{"compound": "theta-Al2O3", "system": "complex of interstitial H and interstitial H, lowest formation energy configuration for each q", "method": "HSE06", "remark": "the pair may not be bound; not checked against measurements", "hydrostatic strain-induced shift in formation energy for charge state q = -2 at ΔV/V = -1.5%, with EF at the valence band maximum [meV]": 208, "hydrostatic strain-induced shift in formation energy for charge state q = -2 at ΔV/V = +1.5%, with EF at the valence band maximum [meV]": -201, "change in defect formation energy at -2% biaxial strain in the (001) plane for charge state -2, with the Fermi level at the VBM [meV]": 244, "change in defect formation energy at +2% biaxial strain in the (001) plane for charge state -2, with the Fermi level at the VBM [meV]": -191, "formation energy relative to the unstrained crystal at -1% strain under [100] uniaxial stress, charge -2, Fermi energy at the valence band edge [meV]": 72, "formation energy relative to the unstrained crystal at +1% strain under [100] uniaxial stress, charge -2, Fermi energy at the valence band edge [meV]": -63}
{"compound": "hexagonal GaN", "system": "interstitial H, lowest formation energy configuration for each q", "method": "HSE06", "remark": "not checked against measurements", "hydrostatic strain-induced shift in formation energy for charge state q = -1 at ΔV/V = -1.5%, with EF at the valence band maximum [meV]": 75, "hydrostatic strain-induced shift in formation energy for charge state q = -1 at ΔV/V = +1.5%, with EF at the valence band maximum [meV]": -74, "change in defect formation energy at -2% biaxial strain in the (001) plane for charge state -1, with the Fermi level at the VBM [meV]": 8, "change in defect formation energy at +2% biaxial strain in the (001) plane for charge state -1, with the Fermi level at the VBM [meV]": -171, "formation energy relative to the unstrained crystal at -1% strain under [100] uniaxial stress, charge -1, Fermi energy at the valence band edge [meV]": -34, "formation energy relative to the unstrained crystal at +1% strain under [100] uniaxial stress, charge -1, Fermi energy at the valence band edge [meV]": -41}
{"compound": "beta-Ga2O3", "space_group": "C2/m", "system": "complex of a C-on-O substitution and a N-on-O substitution, lowest formation energy configuration for each q", "method": "HSE06", "remark": "not checked against measurements", "hydrostatic strain-induced shift in formation energy for charge state q = +1 at ΔV/V = -1.5%, with EF at the valence band maximum [meV]": 105, "hydrostatic strain-induced shift in formation energy for charge state q = +1 at ΔV/V = +1.5%, with EF at the valence band maximum [meV]": -108, "change in defect formation energy at -2% biaxial strain in the (001) plane for charge state +1, with the Fermi level at the VBM [meV]": 112, "change in defect formation energy at +2% biaxial strain in the (001) plane for charge state +1, with the Fermi level at the VBM [meV]": -21, "formation energy relative to the unstrained crystal at -1% strain under [100] uniaxial stress, charge +1, Fermi energy at the valence band edge [meV]": -48, "formation energy relative to the unstrained crystal at +1% strain under [100] uniaxial stress, charge +1, Fermi energy at the valence band edge [meV]": 55}
{"compound": "wurtzite ZnO", "space_group": "P63mc", "system": "vacancy of Zn next to interstitial H, in its lowest form at each charge", "method": "HSE06", "remark": "not checked against measurements", "hydrostatic strain-induced shift in formation energy for charge state q = -1 at ΔV/V = -1.5%, with EF at the valence band maximum [meV]": -10, "hydrostatic strain-induced shift in formation energy for charge state q = -1 at ΔV/V = +1.5%, with EF at the valence band maximum [meV]": -11, "change in defect formation energy at -2% biaxial strain in the (001) plane for charge state -1, with the Fermi level at the VBM [meV]": -74, "change in defect formation energy at +2% biaxial strain in the (001) plane for charge state -1, with the Fermi level at the VBM [meV]": -23, "change in defect formation energy at -1% strain under uniaxial stress along [100] for charge state -1, most favorable orientation, Fermi level at the VBM [meV]": -27, "change in defect formation energy at +1% strain under uniaxial stress along [100] for charge state -1, most favorable orientation, Fermi level at the VBM [meV]": -22}